Zn2MgO3 [Imm2, #44], (010) surface by the study of adsorption in HSE06 (starting from r2SCAN's structures) -> CO adsorption energy (HSE06) -0.31 eV
MgSb2Te4 [R-3m], (0001) surface by the study of adsorption in HSE06 (starting from r2SCAN+rVV10's structures) -> CO adsorption energy (HSE06) 0.01 eV
Zn2LaPN4 [I-42m, #121], (001) surface, slab: large by the study of adsorption in HSE06 (starting from r2SCAN's structures) -> CO adsorption energy (HSE06) -1.33 eV
BiScTe3 [R3m], (11-20) surface by the study of adsorption in HSE06 (starting from r2SCAN's structures) -> CO adsorption energy (HSE06) -0.63 eV
Bi4GeSe7 [P-3m1, #164], (0001) surface by the study of adsorption in HSE06 (starting from r2SCAN+D4's structures) -> CO adsorption energy (HSE06) -0.04 eV
Cu(SCN)2 [P-1], (001) surface by the study of adsorption in HSE06 (starting from r2SCAN+rVV10's structures) -> CO adsorption energy (HSE06) -0.01 eV
Hf4CN2 [C2/c, #15], (001) surface by the study of adsorption in HSE06 (starting from r2SCAN's structures) -> CO adsorption energy (HSE06) -3.59 eV
Zr6MnLi2Cl15 [I4/mmm, #139], (100) surface by the study of adsorption in HSE06 (starting from r2SCAN+rVV10's structures) -> CO adsorption energy (HSE06) -0.34 eV
SnGeO4 [Cmmm, #65], (100) surface by the study of adsorption in HSE06 (starting from r2SCAN's structures) -> CO adsorption energy (HSE06) -0.50 eV
AsSe2 [C2, #5], (001) surface, slab: large by the study of adsorption in HSE06 (starting from r2SCAN+rVV10's structures) -> CO adsorption energy (HSE06) 0.00 eV
UK4O5 [I4/m, #87], (110) surface, slab: large by the study of adsorption in HSE06 (starting from r2SCAN's structures) -> CO adsorption energy (HSE06) -0.44 eV
Ga2SiSe [I-42d, #122], (110) surface by the study of adsorption in HSE06 (starting from r2SCAN's structures) -> CO adsorption energy (HSE06) -0.30 eV